When a surface Ti atom (bonded to 8 Si, and to C of the adsorbate; 0.1 Å below the adsorbate-free surface's top heavy atom; one of 2 alike) beside intact adsorbed CF on clean C54-TiSi2(001) slab (surface concentration Γ = 0.64 nm⁻²) is calculated with r2SCAN+rVV10 (remark: the thin slab distorts; the surface is metastable, as it has a lower form; at best metastable, as a reacted form is lower), the shortest bond length Ti-Si is 2.47 Å, the longest bond length Ti-Si is 2.83 Å and the bond length Ti-C (to the adsorbate) is 2.45 Å.